Simulation summary

Crystal	Space group	Case	Method	Remark	Result
wurtzite CdSe	-	B substitutional on Se (BSe)	HSE06	spin-orbit coupling matters here, and is left out	ε(3+/0) − Ev 1.01 eV; Ec − ε(3+/0) 0.57 eV; ε(0/-) − Ev 1.17 eV; Ec − ε(0/-) 0.42 eV
Cl on N's site in free-standing monolayer h-BN	-	-	dielectric-dependent range-separated hybrid r2SCAN	such values missed their lab check	ε(2+/+) − Ev 0.94 eV; ε(+2/+1) − E_vac -6.91 eV; ε(+/0) − Ev 1.43 eV; ε(+1/0) − E_vac -6.41 eV; ε(0/-) − Ev 6.69 eV; ε(0/-1) − E_vac -1.15 eV
4H-SiC	-	Mn interstitial (Mnᵢ)	HSE06	a lower state may be missing; less sure for a partly filled d or f shell; the host's gap may be too narrow; this method missed its lab check	ε(2+/+) − Ev 0.96 eV; Ec − ε(2+/+) 2.18 eV
single N-for-O substitution in an amorphous oxide with cation composition In:Ga:Zn = 3:1:1	-	at an O site originally bonded to Zn at 1.91 Å, In at 2.02 Å, In at 2.03 Å	HSE06	a learned potential made the glass; not checked against measurements, and a related check on crystals missed; one site in one model	ε(+/-) − Ev 1.74 eV
Co_Pt in free-standing monolayer 1T-PtSe₂	-	-	HSE06	such values missed their lab check	ε(0/-) − Ev 0.91 eV; Ec − ε(0/-) 1.07 eV; ε(0/-1) − E_vac -5.22 eV
Mo_Zr in free-standing monolayer 1T-ZrSe₂	-	-	dielectric-dependent range-separated hybrid r2SCAN	such values missed their lab check	ε(0/-) − Ev 0.60 eV; Ec − ε(0/-) 1.22 eV; ε(0/-1) − E_vac -5.89 eV
hexagonal GaN	-	O–vacancy complex (ON–VN), in its lowest form at each charge	DD-r2SCAN	not checked against measurements	ε(+/0) − Ev 2.85 eV; pressure coefficient of the energy separation from the VBM up to the (+1/0) level -3 meV/GPa; pressure dependence of the (+1/0) level depth below EC, d(EC − ET)/dP 40 meV/GPa
2H-WSe₂	No. 194	Si interstitial (Siᵢ)	G0W0@r2SCAN + r2SCAN+rVV10 relaxation energies	a lower state may be missing; a charge may not be stable; not converged with the cell's size; not checked against measurements	ε(0/-) − Ev 0.85 eV; ε(-/2-) − Ev 0.97 eV